{"compound": "As2PbSi", "space_group": "P3m1, trigonal", "method": "PBEsol", "formation enthalpy [eV per atom]": 0.3}